Calculated properties

formula  space group  case  theory  remark  result
CdZnSnO4  Imma  neutral Sn-on-Zn antisite, 28-atom cell  PBEsol+D3(BJ)  -  calculated energy gap between occupied and unoccupied states 0.000 eV
tetragonal In₃P₂Sb  I4̄m2  -  PBE+D3(BJ)  -  calculated energy gap between occupied and unoccupied states 0.000 eV
hexagonal rubidium nickel chloride (RbNiCl₃)  P6₃/mmc  V_Cl⁰, 30-atom simulation cell  vdW-DF-cx  not the ground state  calculated energy gap between occupied and unoccupied states 0.233 eV
tetragonal AgCuGa₂Se₄  I4̄  Cd_Ag, on 1 of 4 sublattice sites  PBE+D3(BJ)  -  calculated energy gap between occupied and unoccupied states 0.000 eV
wurtzite HgS  P63mc  -  PBEsol  -  calculated energy gap between occupied and unoccupied states 0.000 eV
HfSTe  -  two-dimensional structure  RPBE  -  calculated energy gap between occupied and unoccupied states 0.109 eV
tetragonal WMoO₆  P4mm  -  PBEsol  -  calculated energy gap between occupied and unoccupied states 0.150 eV
LiH  Fm-3m  Ni substituting for Li, 12.5% Ni  AM05  doubtful: the moment doesn't fit the electron count, so bands are partly filled on this k-mesh  calculated energy gap between occupied and unoccupied states 0.000 eV
indium arsenide (InAs)  -  V_In⁰, 32-atom simulation cell  HSEsol  -  calculated energy gap between occupied and unoccupied states 0.000 eV; net spin magnetization integrated over the cell 3 μ_B; highest spin magnetic moment among all atomic sites 0.227 μ_B
monoclinic InGaAl₂N₄  Pm  Mg_Ga, on 1 of 4 sublattice sites  PBE0  -  calculated energy gap between occupied and unoccupied states 0.000 eV
trigonal Al₆As₅Sb  P3m1  V_Al⁰ (site 4 of 6), 36-atom simulation cell  HSE06  doubtful: the step to a band edge, which was taken from another method's bands, may not hold here  calculated energy gap between occupied and unoccupied states 0.000 eV
monoclinic Hg₃Zn₂SeTe₄  Cm  V_Te⁰ (site 4 of 4), 30-atom simulation cell  PBE  -  calculated energy gap between occupied and unoccupied states 0.000 eV
triclinic BiSbGa₂Te₆  P1  I_Te (site 4 of 6), on 1 of 18 sublattice sites  PBE+D3  -  calculated energy gap between occupied and unoccupied states 0.000 eV
HfSeTe  -  P_Se in a sheet, +2.4% in-plane biaxial strain, 8.33% P doping  PBE  -  calculated energy gap between occupied and unoccupied states 0.000 eV
orthorhombic SnSiO₄  Cmmm  N_O (3-fold site), on 1 of 16 sublattice sites  HSE06@PBE  -  calculated energy gap between occupied and unoccupied states 2.378 eV; net spin magnetization integrated over the cell 1 μ_B; highest spin magnetic moment among all atomic sites 0.271 μ_B
thortveitite-type In2Ge2O7  C2/m  N substituting for O (site 2 of 3), 14.3% N  LDA  -  calculated energy gap between occupied and unoccupied states 0.158 eV
trigonal Se  P3221  I substituting for Se, 1 in 27  rev-vdW-DF2  -  calculated energy gap between occupied and unoccupied states 0.000 eV
trigonal Y₂Sc₃GaN₆  P3m1  -  PBEsol  -  calculated energy gap between occupied and unoccupied states 0.195 eV; calculated largest energy gap near the Fermi level 0.206 eV
hexagonal WSeTe  P6̄m2  Te_W⁰ (next to 6 Se), 36-atom simulation cell  rev-vdW-DF2  -  calculated energy gap between occupied and unoccupied states 0.000 eV
rhombohedral Pb₃CdTe₄  R3̄m  Pb_Te⁰ (next to 6 Pb), 32-atom simulation cell  PBEsol  -  calculated energy gap between occupied and unoccupied states 0.000 eV
orthorhombic Sn₃Si₅  Pmm2  Ga_Sn (site 1 of 3), on 1 of 12 sublattice sites  PBE  -  calculated energy gap between occupied and unoccupied states 0.000 eV
PbGe2SiO8  C2  N substituting for O (site 4 of 4), 6.25% N  PBE  doubtful  calculated energy gap between occupied and unoccupied states 1.469 eV
triclinic GeCSi₁₀  P1  V_Si⁰ (site 8 of 10), 48-atom simulation cell  PBEsol  -  calculated energy gap between occupied and unoccupied states 0.000 eV
monoclinic Si₅C₃Ge₂  C2  V_Si⁰ (site 2 of 3), 30-atom simulation cell  PBE  -  calculated energy gap between occupied and unoccupied states 0.198 eV
rhombohedral InSb₃Se₃Te₃  R3m  -  PBE+D3(BJ)  -  calculated energy gap between occupied and unoccupied states 0.000 eV
trigonal Ge₃Si  P3m1  -  PBEsol  -  calculated energy gap between occupied and unoccupied states 0.036 eV
rhombohedral Ge₉Si  R3m  Cuᵢ⁰, 40-atom simulation cell  LDA  -  calculated energy gap between occupied and unoccupied states 0.000 eV
cubic potassium hexachloropalladate(IV) (K₂PdCl₆)  Fm3̄m  S_Cl, 16.7% S substitution  HSE06  -  calculated energy gap between occupied and unoccupied states 0.000 eV
trigonal Sn₂Ge₇Si₃  P3m1  V_Sn⁰ (next to 4 Ge), 36-atom simulation cell  HSE06  doubtful: the moment doesn't fit the electron count, so bands are partly filled on this k-mesh  calculated energy gap between occupied and unoccupied states 0.000 eV; net spin magnetization integrated over the cell 0.995 μ_B; highest spin magnetic moment among all atomic sites 0.252 μ_B
MgAgAs-type ScAuSn  -  As_Sn, on 1 of 8 sublattice sites  PBEsol  -  calculated energy gap between occupied and unoccupied states 0.000 eV
trigonal magnesium germanium nitride (MgGeN₂)  P3m1  -  PBEsol+D3(BJ)  -  calculated energy gap between occupied and unoccupied states 0.140 eV
monoclinic Cd₈Se₃Te₅  Pm  In_Cd (site 6 of 8), 6.25% In substitution  HSE06  -  calculated energy gap between occupied and unoccupied states 0.000 eV